Simulation summary

Task: estimate the HSE06 result for the (101̄0) face of Al₃CoLa₃Si₂ (P6̄2m, no. 189) (6.1 Å thick layer) (remark: doubtful: it includes the strain energy of another functional's geometry).
Answer: surface energy σ 1.17 J m-2

Task: estimate the r2SCAN+rVV10 result for an atomically thin sheet of Bi₂S₂Te (R3̄m, no. 166) (number of layers: 1).
Answer: computed E_g 1.68 eV

In experiments on Cu2GeS3 (α, tetragonal), the density is 4.43 g/cm³ (calculated from X-ray cell).
Task: estimate the r2SCAN result for Cu₂GeS₃ (Cm, no. 8).
Answer: lattice constant a 6.469 Å, unit cell dimension b 11.10 Å, c lattice constant 3.748 Å, crystal density 4.477 g cm⁻³, average nearest-neighbor distance 2.246 Å and mean nearest-neighbour (NN) distance of copper for a coordination number of 4 2.282 Å

Task: estimate the LDA result for an atomically thin sheet of Sb₆Se₂Te₇ (Cm, no. 8) (number of layers: 1) (remark: doubtful).
Answer: VBM depth below vacuum 4.97 eV

Q: What does r2SCAN give for a neutral B vacancy (site 4 of 5) in B5N2PAs2 (Cm) (30-atom cell) (remark: doubtful: the result may have an error that comes from the set-up or the analysis)?
A: The average outward breathing displacement of the defect's nearest neighbours is 0.409 Å.

Task: estimate the PET-OMat-S (machine-learned potential) result for a neutral In vacancy in MnAu7In2Sb2 (I4/mmm) (24-atom cell, from the pure elements) (remark: not the ground state).
Answer: E_form 1.19 eV

Task: estimate the HSE06 result for a Zn(Al) center (next to 3 As and 1 P) in Al₃As₅In₃P (Pm, no. 6) (substitution level 1/6).
Answer: computed widest band gap in the vicinity of the Fermi level 1.275 eV and computed ε(lowest unoccupied) − ε(highest occupied) 0.000 eV

Task: estimate the optB88-vdW result for the (100) face of Co₂PtRh (I4̄m2, no. 119) (5.5 Å thick layer) (remark: doubtful: it includes the strain energy of another functional's geometry).
Answer: surface energy σ 2.57 J m-2

Q: What does HSE03 give for a Fe(Co)× center (site 2 of 3) in Al₆Co₅Fe (Cmmm, no. 65) (36 atoms/cell)?
A: The density of states within about 0.4 eV of the Fermi energy is 0.173 states/eV per atom.

Task: estimate the HSE06 result for a V(Ca)× center in CaGa₄Pd₂Ru (R3̄m, no. 166) (32 atoms/cell).
Answer: density of states within about 0.4 eV of the Fermi energy 0.302 states/eV per atom

Q: What does r2SCAN+SOC give for La₃Pt₈Y (Cm, no. 8) (remark: doubtful: the average over energy may be far from the value at the Fermi level itself, and can even change the other way)?
A: The density of states within about 0.4 eV of the Fermi energy is 0.477 states/eV per atom.

Task: estimate the PBEsol result for a neutral Ge-on-Ga antisite (5-fold site) in Ba2Zn4Ga3Ge (C222) (30-atom cell).
Answer: density of states within about 0.4 eV of the Fermi energy 0.407 states/eV per atom